DFT results

Compound & Space group & Theory & Remark & Excess enthalpy over a mechanical mixture of P-6m2 Hf4GaGeB2 and P-6m2 Hf4AlGeB2 [meV atom⁻¹] \\
\hline
Hf8AlGaGe2B4 & Imm2 & PET-OMat-S (machine-learned potential) & doubtful: the cells may differ in a second way, such as a distortion that only some of them made, so their differences needn't come from the stated change & 0.491 \\